Simulation summary

| compound | symmetry | system | functional | mean width of the phonons, as a share of their frequency, at 300 K by the Boltzmann equation in r2SCAN, with one element's mass changed [%] | share of the lattice thermal conductivity that is tunnelling between modes at 300 K by the Boltzmann equation in r2SCAN, with one element's mass changed [%] | share of the heat-carrying phonons' scattering that is by four-phonon collisions at 300 K by the Boltzmann equation in r2SCAN, with one element's mass changed [%] | free path beyond which half of the heat is carried at 300 K by the Boltzmann equation in r2SCAN, with one element's mass changed [nm] |
|---|---|---|---|---|---|---|---|
| cubic BeAlB | F-43m | temperature: 300, grain: 20, mass of: Al, mass: 120.0 | Boltzmann equation in r2SCAN+rVV10, with Al's mass set to 120 | 1.44 | 1.06 | 7.9 | 83.1 |